r²SCAN gives SrCaZnP2 in Cmc21 (remark: signs depend on the cell's orientation) a piezoelectric strain constant d15 of 3.1 pC/N, a piezoelectric strain constant d24 of -24.7 pC/N, a piezoelectric strain constant d31 of 3.3 pC/N, a piezoelectric strain constant d32 of -22.5 pC/N and a piezoelectric strain constant d33 of 11.6 pC/N. r²SCAN gives Ti<sub>3</sub>GeN<sub>2</sub> in P6<sub>3</sub>/mmc a nearest-neighbour bond length d(Ti–N) of 2.09 Å and a nearest-neighbour bond length d(Ti–Ge) of 2.70 Å.